Simulation summary

Within HISS, neutral V_Pd (10-fold site) in Bi2Pd4Ca3 (space group #12) (36-atom cell) is found to have a DOS near E_F (about ±0.4 eV) of 0.226 states/eV per atom.

Within LDA, Mo4TiS8Se2 (space group #8) (remark: doubtful: it includes the strain energy of another functional's geometry) is found to have a formation energy of -1.1 eV atom⁻¹.